{"compound": "trigonal Ti₄In₂BN", "space_group": "P3̄m1", "method": "DFT (r2SCAN)", "formation energy [eV/atom]": -0.83}
{"compound": "tetragonal Ti₂MnIr₂CuGa₂", "space_group": "P4̄m2", "method": "DFT (r2SCAN)", "states at Fermi level with spin-orbit coupling [per eV per atom]": 0.29}
{"compound": "tetragonal Ti₂MoPt", "space_group": "P4/mmm", "method": "DFT (r2SCAN)", "width of hyperbolic range [eV]": 0.00, "mean interband ε2 from 800 to 2500 nm": 37}
{"compound": "rhombohedral Sc₈Te₄Se₃S", "space_group": "R3̄m", "method": "hybrid DFT (HSE06)", "computed band gap [eV]": 0.00}
{"compound": "hexagonal Ca₄Zn₃F₁₄", "space_group": "P6̄2m", "method": "DFT (r2SCAN)", "electron mass (in the ab plane) [m_e]": 0.56, "electron mass (along c) [m_e]": 0.67}
{"compound": "tetragonal CsSn₂Cl₅", "space_group": "I4/mcm", "method": "r²SCAN+rVV10 shifted to the HSE06 gap", "refractive index at 589 nm (across c)": 2.12, "refractive index at 589 nm (along c)": 2.03}
{"compound": "TlCrMo2O8", "space_group": "Pnma", "method": "r²SCAN+U", "energy above hull [meV/atom]": 0.0, "density [g/cm³]": 5.14, "formation energy with spin-orbit coupling [eV/atom]": -1.930}
{"compound": "BaNi6B4", "space_group": "P-3m1", "method": "DFT (r2SCAN)", "states at the Fermi level per eV per atom of its element (Ba 5d)": 0.13, "states at the Fermi level per eV per atom of its element (Ni 3d)": 0.62, "states at the Fermi level per eV per atom of its element (B 2p)": 0.33}
{"compound": "monoclinic EuAsO₂I", "space_group": "P2₁/m", "method": "DFT (r2SCAN)", "energy above hull [meV/atom]": 85, "cohesive energy [eV/atom]": 4.27, "density [g/cm³]": 5.77, "formation energy with spin-orbit coupling [eV/atom]": -1.864}
{"compound": "orthorhombic Ca₂ZnAl₂", "space_group": "Immm", "method": "DFT (r2SCAN)", "colour CIELAB (L*)": 83, "colour CIELAB (a*)": 0.00, "colour CIELAB (b*)": 4, "colour CIELAB (C*)": 4}
{"compound": "Sc3NS2", "space_group": "P-3m1", "method": "DFT (r2SCAN)", "mean Bader basin volume (Sc) [Å³]": 10.1, "mean Bader basin volume (N) [Å³]": 15.9, "mean Bader basin volume (S) [Å³]": 23.1}
{"compound": "orthorhombic YS₂", "space_group": "Pnma", "method": "DFT (r2SCAN)", "electrons per atom (filled shells, Y 4d)": 1.8, "electrons per atom (filled shells, S 3p)": 4.6, "band centre from the valence band top (filled shells, S 3p) [eV]": -3.32}